Simulation summary

InAlO3 (R3m), (11-20) surface, 9.7 Å film by PBE+D3 -> VBM depth below vacuum 5.7 eV
Ag<sub>3</sub>Li<sub>3</sub>Sn<sub>2</sub> (Pmm2), Sn<sub>i</sub><sup>0</sup> defect, biaxial ε<sub>∥</sub> = -1%, (001) plane in the ordered lattice's basis, cell size 32 atoms by DFT (PBEsol) -> maximum host-atom displacement 2.667 Å
HfO<sub>6</sub>SiZr (P1) by DFT (PBEsol) -> effective mass of electrons 0.60 m₀
ZrPtSi2 (Pmn21) by BLYP (remark: doubtful: it includes the strain energy of another functional's geometry) -> E<sub>f</sub> -0.4 eV per atom
RuNi (C2/m), (100) surface, 8.3 Å film by DFT-LDA -> electron work function 5.4 eV
MoSi<sub>2</sub>Ti (Pmn2<sub>1</sub>) by SevenNet-l3i5 (machine-learned potential) -> incompressibility 170 GPa
CaGa2Sb2 (R-3m), (11-20) surface, 4.4 Å film by DFT (PBE) -> EA 3.4 eV
InGaSSe (R3m), sheet, 4 layers by MACE-MPA-0+D3(BJ) (machine-learned potential) -> cleavage energy 0.3 J/m2
Cd<sub>3</sub>HgMg<sub>2</sub>Te<sub>6</sub> (C2) by PET-MAD-S 1.6+D3(BJ) (machine-learned potential) -> cell volume per atom 34 A^3/atom
burnt lime (CaO), (001) film, thickness ≈ 14 Å by rSCAN -> VBM depth below vacuum 4.3 eV
MoNb<sub>2</sub>Si<sub>6</sub> (C222), Ta<sub>Nb</sub> defect, 12.5% Ta doping by r2SCAN meta-GGA -> a-axis lattice constant 4.712 Å, cell length b 8.248 Å, lattice parameter c 6.537 Å, doped-site bond distance d<sub>avg</sub>, averaged over the 10 nearest neighbours 2.683 Å, lattice volume change on a per-atom basis -0.081 %
(11-20) L11 PdPt surface, 8.4 Å thick film by DFT (PBE) -> average nearest-neighbour interatomic distance 2.701 Å, film thickness measured between the outermost atomic centers 6.959 Å, closest atom–atom distance 2.658 Å